Simulation summary

MACE-MPA-0 (machine-learned potential) gives LiCr2InF8 (I422) (remark: without LO-TO splitting) a maximum zone-center phonon frequency (no LO-TO splitting) of 475 cm^-1.
SevenNet-l3i5 (machine-learned potential) predicts that KCaZrNbO6 (F-43m) (remark: without LO-TO splitting) has a maximum zone-center phonon frequency (no LO-TO splitting) of 865 cm^-1.
DFT-PBE predicts that orthorhombic MgZn₃O₄ (Pmm2, No. 25) (+1.5% biaxial strain in the (001) plane, other dimensions held) (remark: without LO-TO splitting) has a maximum zone-center phonon frequency (no LO-TO splitting) of 510 cm^-1.
DFT-PBEsol predicts that tetragonal KAgTe (P4/nmm, No. 129) (remark: without LO-TO splitting) has a maximum zone-center phonon frequency (no LO-TO splitting) of 134 cm^-1.
MACE-MPA-0+D3(BJ) (machine-learned potential) predicts that orthorhombic GeZr₃O₈ (C222, No. 21) (remark: without LO-TO splitting) has a maximum zone-center phonon frequency (no LO-TO splitting) of 772 cm^-1.
PET-OMAD-S (machine-learned potential) gives Mg2CdWTe6 (Fm-3m) (remark: without LO-TO splitting) a maximum zone-center phonon frequency (no LO-TO splitting) of 206 cm^-1.
r²SCAN+rVV10 predicts that Zr2S3Se (P3m1) (remark: without LO-TO splitting) has a maximum zone-center phonon frequency (no LO-TO splitting) of 341 cm^-1.
DFT-PBEsol predicts that tetragonal TiInP₂ (P4/mmm, No. 123) (remark: without LO-TO splitting) has a maximum zone-center phonon frequency (no LO-TO splitting) of 312 cm^-1.